First-principles data

[r2SCAN meta-GGA] monoclinic Li2ZnBr3Cl (Cm, no. 8): Br–neighbour distance averaged over the 3 closest atoms = 2.496 Å, Cl–neighbour distance averaged over the 3 closest atoms = 2.349 Å
[rVV10] V4Se4Br3Cl (Cm): Br–neighbour distance averaged over the 3 closest atoms = 2.694 Å, Cl–neighbour distance averaged over the 3 closest atoms = 2.575 Å
[r2SCAN+D3(BJ)] Cd4BrCl7 (Pm): Br–neighbour distance averaged over the 3 closest atoms = 2.752 Å, Cl–neighbour distance averaged over the 3 closest atoms = 2.644 Å